Crystal  Symmetry  Case  Method  Remark  Result
Hf6GeAs2  P31m, no. 157  neutral germanium-on-arsenic antisite defect (GeAs), 27-atom cell, from the pure elements  r²SCAN  -  formation energy 0.35 eV
ordered Sc0.4In0.4Al0.2N  R-3m, no. 166  substitutional hafnium on the scandium site (HfSc), 1 in 8  HSE  doubtful: it includes the strain energy of another functional's geometry  substitution energy 1.27 eV
TiCl2I  Cmcm, no. 63  -  r2SCAN+D3(BJ)  doubtful: the cell's symmetry or starting geometry may have kept it from a lower structure  magnetic moment 0.04 μB/atom
ordered ZrIn0.5Ga0.5  P4/mmm, no. 123  -  r²SCAN  -  density of states within about 0.4 eV of the Fermi level 0.550 states/eV per atom
HfAsP  P4/nmm, no. 129  -  r²SCAN  -  lattice constant a 3.620 Å; lattice constant c 7.989 Å; density 9.023 g/cm³; mean distance to the nearest neighbour 2.682 Å; shortest distance between two atoms 2.560 Å
HfTa2Nb2C5  R-3m  -  mBEEF  -  density of states within about 0.4 eV of the Fermi level 0.282 states/eV per atom
intermetallic Mo3RuFe8  P3m1, no. 156  -  GGA-PBEsol  -  lattice constant a 4.602 Å; lattice constant c 7.587 Å
BaMgAsH  P4/nmm, no. 129  -  GGA-PBEsol  -  formation energy -0.82 eV/atom
ordered YSc2In0.5Ga0.5C  I4/mmm, no. 139  -  r²SCAN  doubtful: differences from other cells or methods may come from unequal k-meshes, smearings or other settings  bulk modulus 97 GPa
CsRbLiDyBr6  Pmmm  -  r²SCAN  doubtful: it includes the strain energy of another functional's geometry  formation energy -2.13 eV/atom
intermetallic V2AgGa  P21/m, no. 11  -  r²SCAN  -  elastic Debye temperature 365.4 K
CoNiInSb  Pmma  -  SevenNet-0 (machine-learned potential)  -  formation energy -0.08 eV/atom